We ran GGA-PBE on Nd1 O1(001) in #225 (thickness t = 5.0 Å) and found that its surface energy σ is 0.72 J/m^2.

When C2 Ta1 Zr1(110) in #123 (thickness t = 9.2 Å) is calculated with GGA-PBEsol (remark: doubtful: it includes the strain energy of another functional's geometry), the surface energy σ is 1.78 J/m^2.

When ordered Cd0.5Zn0.5S0.5Se0.5(11-20) in #160 (thickness t = 8.0 Å) is calculated with r²SCAN, the surface energy σ is 0.30 J/m^2.

When cubic K2SiF6(110) (thickness t = 8.6 Å) is calculated with r²SCAN+D4 (remark: doubtful: it includes the strain energy of another functional's geometry), the surface energy σ is 0.28 J/m^2.

We ran MACE-MPA-0 (machine-learned potential) on trirutile MgTa2O6(001) (thickness t = 18.4 Å) and found that its surface energy σ is 1.77 J/m^2.

We ran rigid-ion Morse (force field) on ordered Zr0.5Ti0.5O2(100) in #12 (thickness t = 15.6 Å) and found that its surface energy σ is 1.28 J/m^2.

We ran CHGNet 0.3.0+D3(BJ) (machine-learned potential) on the (010) surface of MgCdZn2O4 in Amm2 (4.0 Å film) and found that its surface energy σ is 2.18 J/m^2.

We ran GGA-PBEsol on the (010) surface of Pb2SeTe in Pmc21 (22.6 Å film) and found that its surface energy σ is 0.26 J/m^2.

When zinc-blende CdSe(110) (thickness t = 11.0 Å) is calculated with GGA-PBE, the surface energy σ is 0.28 J/m^2.

We ran LDA on Co1 Ni1 Si4(100) in #59 (thickness t = 3.8 Å) (remark: doubtful: it includes the strain energy of another functional's geometry) and found that its surface energy σ is 1.90 J/m^2.

We ran GGA-PBEsol on Mn1 Se1(001) in #225 (thickness t = 5.2 Å) (remark: not the ground state) and found that its surface energy σ is 0.33 J/m^2.

When ordered Ta0.5Nb0.5C(100) in #12 (thickness t = 9.0 Å) is calculated with GGA-PBE, the surface energy σ is 1.52 J/m^2.

When Al1 O3 Sc1(11-20) in #161 (thickness t = 10.2 Å) is calculated with GGA-PBE, the surface energy σ is 1.43 J/m^2.

We ran PET-OMat-S (machine-learned potential) on B2 AlPd(110) (thickness t = 10.8 Å) and found that its surface energy σ is 1.09 J/m^2.

When C1 Ge1(11-20) in #166 (thickness t = 13.0 Å) is calculated with GGA-PBE, the surface energy σ is 1.30 J/m^2.

When Cl3 Fe1 K1(001) in #62 (thickness t = 14.2 Å) is calculated with MACE-MPA-0 (machine-learned potential), the surface energy σ is 0.22 J/m^2.